DFT results

We ran WC on cubic Co7 Sn1 [Fm-3m] and found that its net magnetic moment is 1.3 μB/atom.
When rhombohedral Ag1 Cu5 Ni1 [R3m] is calculated with SevenNet-l3i5 (machine-learned potential), the volume is 13 Å³/atom.
We ran DFT (r2SCAN) on tetragonal Al2 Pb1 Rb2 Sn1 [P4mm] (sheared by +2.25% between the [110] and [001] axes) and found that its mean distance to the nearest neighbour is 3.108 Å, its shortest distance from Al to its first shell of neighbours is 2.851 Å and its longest distance from Al to its first shell of neighbours is 2.916 Å.
When a two-dimensional crystal of Cr1 S2 is calculated with DFT (r2SCAN) (remark: not the ground state), the net magnetic moment is 0.7 μB/atom.